DFT results

compound  space group  case  method  remark  result
hexagonal PtPb  -  -  r²SCAN + spin-orbit coupling  not checked against measurements  squared Drude plasma frequency (ħω_p)² along a 48.5 eV²; c-axis Drude plasma energy squared 23.5 eV²
HfCo2Si2  I4/mmm  -  GGA-PBEsol  not checked against measurements  squared Drude plasma frequency (ħω_p)² along a 13.8 eV²; c-axis Drude plasma energy squared 32.4 eV²
delta-AuSn  P63/mmc  -  r²SCAN  not checked against measurements  squared Drude plasma frequency (ħω_p)² along a 58.7 eV²; c-axis Drude plasma energy squared 49.0 eV²
SrCu2Si2  I4/mmm  -  RPBE  not checked against measurements  squared Drude plasma frequency (ħω_p)² along a 26.4 eV²; c-axis Drude plasma energy squared 40.0 eV²
MgAg2Cd  Fm-3m  -  r²SCAN + spin-orbit coupling  not checked against measurements  squared Drude plasma energy 75.8 eV²
Ca2MgPt2  Immm  -  GGA-PBEsol  not checked against measurements  squared Drude plasma frequency (ħω_p)² along a 27.1 eV²; squared Drude plasma frequency (ħω_p)² along b 28.9 eV²; c-axis Drude plasma energy squared 16.8 eV²
LuNi2Si2  I4/mmm  -  r²SCAN  not checked against measurements  squared Drude plasma frequency (ħω_p)² along a 21.7 eV²; c-axis Drude plasma energy squared 38.2 eV²
FeB-type TiB  -  -  r²SCAN  not checked against measurements  squared Drude plasma frequency (ħω_p)² along a 11.3 eV²; squared Drude plasma frequency (ħω_p)² along b 35.3 eV²; c-axis Drude plasma energy squared 13.6 eV²
Ta2N  P-3m1  -  r²SCAN  not checked against measurements  squared Drude plasma frequency (ħω_p)² along a 32.7 eV²; c-axis Drude plasma energy squared 54.6 eV²
B2 RhBe  -  -  r²SCAN  not checked against measurements  squared Drude plasma energy 77.6 eV²
CaRh2Ge2  I4/mmm  -  r²SCAN + spin-orbit coupling  not checked against measurements  squared Drude plasma frequency (ħω_p)² along a 14.5 eV²; c-axis Drude plasma energy squared 27.1 eV²
SrAg2Ge2  I4/mmm  -  GGA-PBEsol  not checked against measurements  squared Drude plasma frequency (ħω_p)² along a 24.0 eV²; c-axis Drude plasma energy squared 41.6 eV²
hcp Ru  P63/mmc  -  RPBE  not checked against measurements  squared Drude plasma frequency (ħω_p)² along a 67.3 eV²; c-axis Drude plasma energy squared 84.4 eV²
eta2-CuAl  -  -  GGA-PBEsol  not checked against measurements  square of the intraband plasma energy, xx component along the a axis 36.8 eV²; squared Drude plasma energy, yy, along b 51.8 eV²; squared Drude plasma energy, zz 48.2 eV²
ScCu2Si2  I4/mmm  -  GGA-PBEsol  not checked against measurements  squared Drude plasma frequency (ħω_p)² along a 21.3 eV²; c-axis Drude plasma energy squared 16.8 eV²
MoP  P-6m2  -  RPBE  not checked against measurements  squared Drude plasma frequency (ħω_p)² along a 25.2 eV²; c-axis Drude plasma energy squared 34.3 eV²
Li2PdGa  F-43m  -  GGA-PBEsol  not checked against measurements  squared Drude plasma energy 55.8 eV²
CaCu4In  F-43m  -  RPBE  not checked against measurements  squared Drude plasma energy 26.0 eV²
CaPt5  P6/mmm  -  GGA-PBEsol  not checked against measurements  squared Drude plasma frequency (ħω_p)² along a 21.9 eV²; c-axis Drude plasma energy squared 33.0 eV²
C14 ScOs2  -  -  r²SCAN + spin-orbit coupling  not checked against measurements  squared Drude plasma frequency (ħω_p)² along a 7.42 eV²; c-axis Drude plasma energy squared 21.3 eV²
Ti2SnC MAX phase  -  -  r²SCAN  not checked against measurements  squared Drude plasma frequency (ħω_p)² along a 26.8 eV²; c-axis Drude plasma energy squared 10.7 eV²
D0a MoNi3  -  with b the longer of the a and b axes  GGA-PBEsol  not checked against measurements  squared Drude plasma frequency (ħω_p)² along a 7.60 eV²; squared Drude plasma frequency (ħω_p)² along b 30.9 eV²; c-axis Drude plasma energy squared 5.54 eV²
SrNi3Ge2  P63/mmc  -  r²SCAN + spin-orbit coupling  not checked against measurements  squared Drude plasma frequency (ħω_p)² along a 34.2 eV²; c-axis Drude plasma energy squared 1.32 eV²
L12 CuAu3  -  -  r²SCAN  not checked against measurements  squared Drude plasma energy 55.9 eV²
CaCu5  P6/mmm  -  r²SCAN  not checked against measurements  squared Drude plasma frequency (ħω_p)² along a 31.0 eV²; c-axis Drude plasma energy squared 67.2 eV²
Pt5AgSi  P4/mmm  -  r²SCAN + spin-orbit coupling  not checked against measurements  squared Drude plasma frequency (ħω_p)² along a 26.3 eV²; c-axis Drude plasma energy squared 15.2 eV²
B2 LuPd  -  -  RPBE  not checked against measurements  squared Drude plasma energy 45.4 eV²
V2GaC  P63/mmc  -  RPBE  not checked against measurements  squared Drude plasma frequency (ħω_p)² along a 17.5 eV²; c-axis Drude plasma energy squared 8.18 eV²
CaPd5  P6/mmm  -  r²SCAN + spin-orbit coupling  not checked against measurements  squared Drude plasma frequency (ħω_p)² along a 20.0 eV²; c-axis Drude plasma energy squared 32.1 eV²
CuAuSn  I4/mmm  -  GGA-PBEsol  not checked against measurements  squared Drude plasma frequency (ħω_p)² along a 61.8 eV²; c-axis Drude plasma energy squared 32.4 eV²
fcc Ca  Fm-3m  -  RPBE  not checked against measurements  squared Drude plasma energy 19.7 eV²
Ru2B3  P63/mmc  -  GGA-PBEsol  not checked against measurements  squared Drude plasma frequency (ħω_p)² along a 25.9 eV²; c-axis Drude plasma energy squared 17.8 eV²